[r2SCAN+U] NaFeO2 (#194): E_f = -1.79 eV per atom; vs lab value: NaFeO2 (phase not stated): formation enthalpy = -706.1 kJ/mol, or -1.8296 eV/atom (298.15 K)
[r²SCAN] KAt (#221): E_f = -1.46 eV per atom
[r2SCAN+rVV10] PbYF5 (#11): E_f = -3.67 eV per atom
[r2SCAN+rVV10] V2F5 (#15): E_f = -3.20 eV per atom
[r2SCAN+rVV10] Sc2Bi (P4/nmm): E_f = -0.68 eV per atom
[r²SCAN] MgV8O9 (#12): E_f = -2.29 eV per atom
[GGA-PBE] SmTl (I41/amd): E_f = -0.31 eV per atom
[HSE] RbBeP (#194): E_f = -0.43 eV per atom
[r²SCAN] Y2CoRu3 (#166): E_f = -0.26 eV per atom
[GGA-PBE] K2NaCrF6 (Fm-3m): E_f = -2.83 eV per atom
[r2SCAN+rVV10] NiMn2VO6 (R-3): E_f = -2.11 eV per atom
[HSE] Eu2SiN3H (Immm): E_f = -0.74 eV per atom